Simulation summary

Crystal  Symmetry  Functional  Remark  Energy of formation [eV per atom]
Mo2WSe3Te3  Cm  MS2  doubtful: it includes the strain energy of another functional's geometry  -0.43
CsPbICl2  P4/mmm  DFT (r2SCAN)  -  -1.59
BiLi2SbO6  R3  DFT (PBE)  -  -1.45
Y2Sc2AlInN6  C2  SevenNet-0 (machine-learned potential)  -  -1.32
ordered Sn0.5Si0.5O2  Cmmm  PBE+D3(BJ)  doubtful: it includes the strain energy of another functional's geometry  -2.14
Li4H8O4I2BrCl  Pm  DFT (PBEsol)  -  -1.32
AlIn3Ga2P2Sb4  C2  r²SCAN+rVV10  doubtful: it includes the strain energy of another functional's geometry  -0.24
Cs3Sb2I9 (cesium antimony iodide)  P-3m1  DFT (r2SCAN)  -  -1.19